First-principles data

- Cs<sub>3</sub>IF<sub>2</sub> [Immm, no. 71]: r2SCAN+rVV10 5p orbital population per Cs atom (occupied states) 5.9, occupied Cs 5p band centre relative to the VBM -6.31 eV, 5p orbital population per I atom (occupied states) 5.7, occupied I 5p band centre relative to the VBM -0.28 eV, 2p orbital population per F atom (occupied states) 5.9, occupied F 2p band centre relative to the VBM -1.23 eV
- Ni<sub>9</sub>Nb<sub>2</sub>Mg [P4/mmm, no. 123]: r²SCAN stiffness coefficient c<sub>11</sub> 292 GPa, stiffness coefficient c<sub>12</sub> 153 GPa, stiffness coefficient c<sub>13</sub> 150 GPa, stiffness coefficient c<sub>33</sub> 280 GPa, stiffness coefficient c<sub>44</sub> 122 GPa, stiffness coefficient c<sub>66</sub> 123 GPa
- InAgMgSc [F-43m, no. 216]: r²SCAN 5p orbital population per In atom (occupied states) 3.2, centre of gravity of the occupied In 5p states with respect to the Fermi energy -2.56 eV
- Sm<sub>2</sub>C<sub>3</sub>N<sub>6</sub> [C2/m, no. 12]: r²SCAN m* of holes at 3° from the normal to (001) 0.81 mₑ, m<sub>h</sub>* (∥ b) 4.3 mₑ, hole effective mass at 3 degrees from the crystallographic a direction 18 mₑ
- PbSb2O6-type SrSb<sub>2</sub>O<sub>6</sub>: r²SCAN energy separation ΔE to the next valence band 0.09 eV
- Pt<sub>2</sub>NiW [Pmmm, no. 47]: r²SCAN absorptive part of the interband relative permittivity at 0.5 eV 37, absorptive part of the interband relative permittivity at 0.75 eV 42, absorptive part of the interband relative permittivity at 1 eV 41, absorptive part of the interband relative permittivity at 1.25 eV 35, absorptive part of the interband relative permittivity at 1.5 eV 38, absorptive part of the interband relative permittivity at 2 eV 35
- CrBaF<sub>6</sub> [C2/m, no. 12]: GW (G0W0 from r2SCAN) theoretical VBM–CBM gap 3.4 eV
- C<sub>12</sub>H<sub>14</sub>BiBr<sub>5</sub>N<sub>2</sub> [P2<sub>1</sub>, no. 4]: r2SCAN+rVV10 formation enthalpy -0.2 eV/atom